First-principles data

monoclinic hafnium(IV) oxide, cobalt in an interstitial position, charge +1, spin 1, about Ci symmetry, nucleus: Hf with 7 O at 2.04 to 2.24 Å, 3.79 Å from the atom with the most spin, mean of 2 alike / r2SCAN on HSE06 geometries (remark: hardly checked against measurements for such a metal; the isotropic part lacks core polarization) / isotropic ¹⁷⁷Hf hyperfine coupling a: 0.17 MHz / axial ¹⁷⁷Hf hyperfine coupling b (A∥ = a + 2b): 0.16 MHz